Simulation summary

Within HSE06, NaAgF4 [I4/mcm] is found to have a computed VBM–CBM gap of 3.45 eV. Within a photodiode's simulation (drift-diffusion, with HSE06's gap and AMSET on r2SCAN's bands), the magnesium tin oxide MgSn$_{2}$O$_{5}$ [No. 9] is found to have a photodiode 3 dB bandwidth of 16.87 GHz, a bandwidth × quantum efficiency of 16.80 GHz, a J$_{sat}$ of 1795.5 A/cm² and a QE at 266 nm of 100 %. the barium lanthanum zinc oxide BaLa$_{2}$ZnO$_{5}$ [No. 140] (temperature: 300) was studied in r2SCAN, where its κ$_{L}$ along c at 300 K (r2SCAN-BTE) equals 2.82 W/mK. Within r2SCAN, Cs4Sn2Br3Cl9 [Amm2] is found to have a computed VBM–CBM gap of 2.59 eV. IrPTe [No. 198] was studied in HSE06, where its E$_{form}$ equals -0.70 eV atom⁻¹. Within Boltzmann equation in r2SCAN, CdTl$_{2}$SiTe$_{4}$ [No. 121] (temperature: 300) is found to have a mean ratio of phonon line width to phonon frequency at 300 K (DFT-BTE, r2SCAN) of 14.40 %. Within r2SCAN+rVV10, BHS [No. 186] (temperature: 300, grain: 20) is found to have a highest principal lattice thermal conductivity (LTC) at 300 K from an r2SCAN phonon BTE calculation of 99.33 W/mK, a κ$_{L}$ (avg., isotopically pure, 300 K, r2SCAN-BTE) of 73.03 W/mK, a four-phonon scattering rate of heat-carrying phonons normalized to their total rate at 300 K (Boltzmann equation, r2SCAN functional) of 9.7 %, a phonon mean-free-path at a normalised accumulated thermal conductivity of 0.5 at 300 K (Peierls–Boltzmann equation, r²SCAN) of 96.5 nm, a phononic thermal conductivity κ$_{ph}$ parallel to the crystallographic a axis at 300 K from the BTE at the r2SCAN level of 99.33 W/mK and a lattice thermal conductivity along the b axis at 300 K (BTE, r2SCAN) of 99.33 W/mK. Si$_{4}$ON$_{4}$ [No. 26] was studied in HSE06, where its computed min. direct gap equals 4.60 eV. Within r2SCAN+rVV10, TlSe-type InTlS$_{2}$ [No. 140] is found to have a bulk modulus K of 35 GPa. the lanthanum indium bismuth antimonide LaInBiSb [No. 11] was studied in PBEsol, where its square-wire resistivity ρ (w = 8 nm, T = 300 K, SOC included) equals 54.0 μΩ·cm. Within r2SCAN+rVV10, the strontium bismuth telluride Sr$_{4}$Bi$_{3}$Te [No. 229] is found to have an intermediate principal plasma energy normalized to the largest of 1, a solar absorptance α$_{s}$ (flat surface) of 50 %, a daylight transmittance at a film thickness of 10 nm of 65 %, a plasmonic FOM (−Re ε/Im ε) at 633 nm of 0.00, a reflectance at 633 nm of 23 % and a polarised reflectance contrast ΔR at 633 nm of 0 points. Rb3Zn4As4Br [P4/mmm] was studied in PBEsol, where its ρ$_{calc}$ equals 4.96 g cm⁻³, its decomposition energy ΔE$_{d}$ (compound minus competing phases) equals 16 meV atom⁻¹ and its electronic DOS g(E$_{F}$) equals 0.20 per eV per atom. Cu2Ta4O11 [C2/c] was studied in r2SCAN+U, where its r2SCAN+U phonon thermal conductivity in the a direction at 300 K from Boltzmann transport theory equals 1.23 W/mK, its b-axis lattice thermal conductivity κ$_{l}$ at T = 300 K from Boltzmann transport theory at the r²SCAN+U level equals 1.28 W/mK, its c-axis lattice thermal conductivity at 300 K from the Boltzmann transport equation with r2SCAN+U equals 1.97 W/mK, its phonon thermal conductivity κ$_{ph}$ in the direction where it is highest, from the Boltzmann equation with r2SCAN+U at 300 K equals 2.02 W/mK, its phonon mean free path at 50% cumulative lattice thermal conductivity at 300 K (BTE, r2SCAN+U) equals 2.2 nm and its average lattice thermal conductivity of the isotopically pure crystal at 300 K (BTE, r2SCAN+U) equals 1.51 W/mK. Within r2SCAN+rVV10, the mercury indium selenide HgIn$_{2}$Se$_{2}$ [No. 164] (remark: with spin-orbit coupling) is found to have a decomposition energy ΔE$_{d}$ (compound minus competing phases) of 53 meV atom⁻¹. CuBaAs$_{2}$O$_{7}$ [No. 14] was studied in r2SCAN+U, where its E$_{form}$ equals -1.83 eV atom⁻¹. Within r2SCAN, Ir6Bi5S2 [R-3m] is found to have a net magnetization of 0.00 μ_B/atom. Na4AgAu [P4/mcc] was studied in r2SCAN, where its E$_{form}$ equals -0.15 eV atom⁻¹. the rhodium iridium sulfide RhIrS$_{3}$ [No. 148] (temperature: 600, bands: hse06, carriers: holes, doping: 19) was studied in r2SCAN's bands fitted to HSE06's (with spin-orbit coupling), where its HSE06 band gap of the underlying bands, including spin–orbit coupling equals 1.57 eV. quartz-type BPO$_{4}$ [No. 152] was studied in r2SCAN+rVV10, where its ρ$_{calc}$ equals 3.10 g cm⁻³, its decomposition energy ΔE$_{d}$ (compound minus competing phases) equals 18 meV atom⁻¹ and its atomization energy per atom equals 6.04 eV atom⁻¹. Measurements on BPO4 (P3121) find a density of 3.069 g/cm³ (quartz type, X-ray density). SrCa3Ga4Si4 [P-6m2] was studied in r2SCAN, where its net magnetization equals 0.00 μ_B/atom. MgH$_{2}$Te$_{2}$ [No. 164] was studied in HSE06, where its computed VBM–CBM gap equals 2.91 eV. Within r2SCAN, the mercury iron oxide Hg$_{3}$FeO$_{6}$ [No. 2] is found to have a modulus of rigidity (G) of 17 GPa and a Young modulus of 46 GPa. The (10-1) face of Cd$_{2}$Cs$_{4}$GeSiTe$_{8}$ [No. 9] was studied in r2SCAN+rVV10, where its surface energy γ equals 0.23 J m⁻². K$_{5}$TeSe$_{2}$ [No. 87] was studied in HSE06+D3, where its computed VBM–CBM gap equals 0.93 eV.